Q: What does DFT-PBEsol give for monoclinic MgZnCd$_{2}$Te$_{4}$ (Pm)?
A: The formation energy is -0.5 eV atom⁻¹.

Task: estimate the DFT-r2SCAN result for monoclinic SrCaAl$_{2}$Si$_{2}$O$_{8}$F$_{2}$ (C2).
Answer: formation energy -3.4 eV atom⁻¹

Task: estimate the OFR2 result for Cu3Ni (Fm-3m).
Answer: formation energy 0.0 eV atom⁻¹

Q: What does SCAN+rVV10 give for trigonal CaCdO$_{2}$ (P3$_{1}$21)?
A: The formation energy is -2.1 eV atom⁻¹.

Task: estimate the DFT-HSE06 result for YSn2N3 (I4/mmm).
Answer: formation energy 0.0 eV atom⁻¹

Q: What does DFT-r2SCAN give for cubic Li$_{12}$Bi$_{3}$Sb (Pm$\bar{3}$m)?
A: The formation energy is -0.7 eV atom⁻¹.

Task: estimate the DFT-PBEsol result for orthorhombic KNa$_{2}$AuS$_{2}$ (Pnnm).
Answer: formation energy -0.9 eV atom⁻¹

Q: What does PET-MAD-S 1.6 (machine-learned potential) give for monoclinic Ba$_{3}$Pb$_{2}$SnS$_{6}$ (C2)?
A: The formation energy is -1.5 eV atom⁻¹.

Q: What does DFT (LDA) give for orthorhombic CrRh (Pmma) (remark: doubtful: it includes the strain energy of another functional's geometry)?
A: The formation energy is -0.1 eV atom⁻¹.

Q: What does DFT-r2SCAN give for TaW3N4 (Cmm2)?
A: The formation energy is -0.5 eV atom⁻¹.

Task: estimate the rVV10 result for YAt3 (Cmcm).
Answer: formation energy -1.3 eV atom⁻¹

Q: What does DFT-HSE06 give for orthorhombic La$_{3}$ScS$_{4}$ (Cmmm) (remark: doubtful: it includes the strain energy of another functional's geometry)?
A: The formation energy is -2.2 eV atom⁻¹.

Q: What does r2SCAN+rVV10 give for tetragonal Sc$_{2}$NiGa (P4/mmm)?
A: The formation energy is -0.6 eV atom⁻¹.

Q: What does DFT-r2SCAN give for rhombohedral AgSiSb (R3m)?
A: The formation energy is 0.3 eV atom⁻¹.

Q: What does GAM give for rhombohedral BaZnNiGa (R3m)?
A: The formation energy is -0.1 eV atom⁻¹.

Q: What does DFT-r2SCAN give for orthorhombic W$_{2}$SiGe (Pmmm)?
A: The formation energy is 0.4 eV atom⁻¹.